Q: What does r²SCAN give for Y<sub>2</sub>Ni<sub>2</sub>Zn (space group Immm, No. 71)?
A: The Y 4d orbital occupancy per atom is 2.3, the normalized first moment of the occupied Y 4d projected density of states about E<sub>F</sub> is -2.17 eV, the Ni 3d orbital occupancy per atom is 8.9, the normalized first moment of the occupied Ni 3d projected density of states about E<sub>F</sub> is -1.99 eV, the Zn 3d orbital occupancy per atom is 9.9 and the normalized first moment of the occupied Zn 3d projected density of states about E<sub>F</sub> is -7.28 eV.

Q: What does r2SCAN+rVV10 shifted to the HSE06 gap give for KTcBr5 (space group P-1)?
A: The long-wavelength index of refraction is 2.31, the electronic dielectric constant is 5.32, the refractive index n (λ = 589 nm) is 2.77, the optical anisotropy Δn in the long-wavelength limit is 0.044, the birefringence at 589 nm is 0.261 and the optical absorption edge at 1 μm⁻¹ (direct transitions only) is 2.12 eV.

Q: What does r²SCAN give for BaGa<sub>2</sub>Si<sub>2</sub> (space group Cmcm, No. 63)?
A: The mean atomic volume is 22.9 A^3/atom.

Task: estimate the r²SCAN result for Te<sub>2</sub>O<sub>5</sub> (space group P2<sub>1</sub>, No. 4).
Answer: mean Bader effective charge Q<sub>B</sub> of Te 3.00 e and mean Bader effective charge Q<sub>B</sub> of O -1.20 e

Task: estimate the r²SCAN result for Sc2HfAs2 (space group P4/mbm).
Answer: minimum Sc–As interatomic distance 2.72 angstrom and minimum Hf–As interatomic distance 2.74 angstrom

Task: estimate the r2SCAN+rVV10 result for Cs<sub>3</sub>Bi (space group Fm-3m, No. 225).
Answer: elastic stiffness C11 14.0 GPa, elastic stiffness C12 10.8 GPa and elastic stiffness C44 11.6 GPa

Q: What does r²SCAN give for BaRhIn (space group C2/m, No. 12)?
A: The Im ε<sub>inter</sub> at ħω = 3 eV is 9.0 and the Im ε<sub>inter</sub> at ħω = 5 eV is 4.0.

Task: estimate the r2SCAN+rVV10 result for TlCd<sub>2</sub>InCl<sub>6</sub> (space group C2/c, No. 15).
Answer: Tl 6s orbital occupancy per atom 2.0, thallium 6s band centre (filled states only, valence band top at zero) -3.47 eV, Tl 6p orbital occupancy per atom 0.8, Cd 4d orbital occupancy per atom 10, cadmium 4d band centre (filled states only, valence band top at zero) -7.86 eV and In 5s orbital occupancy per atom 1.9

Q: What does r²SCAN give for Ta<sub>4</sub>Nb<sub>5</sub>In (space group P4/mmm, No. 123)?
A: The Bader volume averaged over Ta sites is 18.9 Å^3, the Bader volume averaged over Nb sites is 17.4 Å^3 and the Bader volume averaged over In sites is 21.1 Å^3.

Task: estimate the r²SCAN result for NdPt<sub>2</sub>Ge<sub>2</sub> (space group P4/nmm, No. 129).
Answer: width of the photon-energy range with hyperbolic dispersion 0.00 eV and mean imaginary dielectric constant ε₂ due to interband transitions at wavelengths of 800 to 2500 nm 33

Task: estimate the r²SCAN result for CsIn(HPO4)2 (space group P21/c).
Answer: Bader volume averaged over Cs sites 34.7 Å^3, Bader volume averaged over In sites 11.3 Å^3, Bader volume averaged over H sites 1.7 Å^3, Bader volume averaged over P sites 2.8 Å^3 and Bader volume averaged over O sites 15.8 Å^3

Task: estimate the r2SCAN+rVV10 result for NH<sub>4</sub>Eu(SO<sub>4</sub>)<sub>2</sub> (space group P2<sub>1</sub>/c, No. 14).
Answer: electron effective mass along b 31 m_e

Q: What does r²SCAN give for Li<sub>2</sub>Au<sub>4</sub>AlSn (space group R-3m, No. 166)?
A: The mean Bader effective charge Q<sub>B</sub> of Li is 0.87 e, the mean Bader effective charge Q<sub>B</sub> of Au is -1.06 e, the mean Bader effective charge Q<sub>B</sub> of Al is 1.94 e and the mean Bader effective charge Q<sub>B</sub> of Sn is 0.54 e.

Task: estimate the r2SCAN+rVV10 shifted to the HSE06 gap result for CsZr<sub>6</sub>CI<sub>14</sub> (space group Cmce, No. 64).
Answer: refractive index n along [100] at λ = 589 nm 2.74, refractive index n<sub>b</sub> at 589 nm 2.61 and refractive index at 589 nm for light polarized along c 2.33

Task: estimate the r²SCAN result for Ca<sub>4</sub>AuBi (space group P2<sub>1</sub>/m, No. 11).
Answer: reflectance at 450 nm 42 %, reflectance at 550 nm 39 %, reflectance at 633 nm 45 % and reflectance at 650 nm 45 %

Task: estimate the r²SCAN result for Mg3Au5 (space group Cmmm).
Answer: theoretical electronic band gap 0.00 eV